Simulation summary

With transition-state theory on r2SCAN+rVV10 with PBEsol's prefactor, we obtain for a Ti monomer at a close-packed step on Rh(100) (remark: this method missed its lab check on barriers; the program warned about an electronic state; the slab's magnetism may be an artefact) a per-path rate constant for interlayer hopping down the step at 25 °C of 8.8e-11 s⁻¹, a per-path rate constant for interlayer hopping down the step at 100 °C of 2.8e-06 s⁻¹, a per-path rate constant for interlayer hopping down the step at 250 °C of 0.39 s⁻¹ and a per-path rate constant for interlayer hopping down the step at 400 °C of 270 s⁻¹.
Calculations on a Bi monomer at a close-packed step on Ir(100) with transition-state theory on PBEsol with r2SCAN+rVV10's prefactor (remark: the same calculation in r2SCAN+rVV10 missed its lab check on barriers) yield a per-path rate constant for interlayer hopping down the step at 25 °C of 6.1e-10 s⁻¹, a per-path rate constant for interlayer hopping down the step at 100 °C of 1.3e-05 s⁻¹, a per-path rate constant for interlayer hopping down the step at 250 °C of 1.0 s⁻¹ and a per-path rate constant for interlayer hopping down the step at 400 °C of 560 s⁻¹.
With transition-state theory on PBEsol with r2SCAN+rVV10's prefactor, we obtain for a Sb monomer at a close-packed step on Al(100) (remark: the same calculation in r2SCAN+rVV10 missed its lab check on barriers) a per-path rate constant for interlayer hopping down the step at 25 °C of 0.0012 s⁻¹, a per-path rate constant for interlayer hopping down the step at 100 °C of 1.3 s⁻¹, a per-path rate constant for interlayer hopping down the step at 250 °C of 3700 s⁻¹ and a per-path rate constant for interlayer hopping down the step at 400 °C of 310000 s⁻¹.